Computed values

- Hf3AlO (Cmcm): r²SCAN volume 16.5 Å³/atom
- wollastonite (CaSiO3) (P-1): diffusion Monte Carlo on cohesion (with LDA's fixed nodes, against r2SCAN) correction by diffusion Monte Carlo to the cohesive energy -0.02 eV per atom
- CaFe4Al8 (I4/mmm): r²SCAN density 4.13 g/cm³, energy above competing phases -25 meV/atom, cohesive energy 4.11 eV/atom, states at Fermi level 0.46 per eV per atom
- CaAg2S2 (P-3m1): r²SCAN net magnetic moment 0.00 μB/atom
- CsK2Ag3As2 (R-3m): r²SCAN formation energy -0.47 eV/atom
- Na3BeH5 (I4/mcm): HSE theoretical least direct gap 5.60 eV
- ScPd6Bi (P4/mmm): r²SCAN bulk modulus 151 GPa
- SrAlSiH (P3m1): r²SCAN bulk modulus 56 GPa